First-principles data

Calculations on BaMg2O3 [Immm] (-0.8% biaxial strain in the (100) plane) with SG4 yield an E_strain of 1.036 meV per atom and an average in-plane normal stress (+ tensile, − compressive) of -1.412 GPa.
Calculations on ZrNbAs [I4/mmm] (-1.6% isotropic strain within the (001) plane) with TM (remark: doubtful) yield an E_strain of 9.340 meV per atom.
With PET-OMAD-S (machine-learned potential), we obtain for ScAl5N6 [P3m1] (+1.5% isotropic strain within the (0001) plane) an E_strain of 5.418 meV per atom and an average in-plane normal stress (+ tensile, − compressive) of 5.131 GPa.
With PET-OMAD-S (machine-learned potential), we obtain for MgTiN2 [R-3m] (biaxially strained by +3% in the (0001) plane, cell otherwise fixed) an E_strain of 28.54 meV per atom and an average in-plane normal stress (+ tensile, − compressive) of 14.74 GPa.